Simulation summary

Task: estimate the r²SCAN result for an O vacancy with added Cl near the interface of amorphous SiO2 on amorphous InGaZnO4 (1.3 Å into the amorphous InGaZnO4 from interface 1) (remark: one site in one model; shallow levels aren't counted).
Answer: stable charge state q for any EF in the a-InGaZnO4 gap 1 e